Computed values

formula  case  theory  remark  quadrupole coupling C_Q of ¹¹⁵In [MHz]  field-gradient asymmetry η
amorphous oxide of In and Zn in the atomic ratio 2:1  In atom (bonded to 5 O; 2.48 Å from the defect) at an O vacancy holding one H (charge -1; as H on metal; the missing O was bonded to 2 In and 2 Zn; nearest metals Zn at 2.1 Å, Zn at 2.2 Å, In at 2.5 Å, In at 2.5 Å and In at 3.2 Å)  r²SCAN  such values missed their lab check, which had only other elements; a learned potential made the glass; the structure isn't a minimum in HSE06; it may ionize in a larger cell; metals trap two of the electrons, and in HSE06 such forms are almost never as stable as charge +1; includes a lasting rearrangement of the glass  400  0.88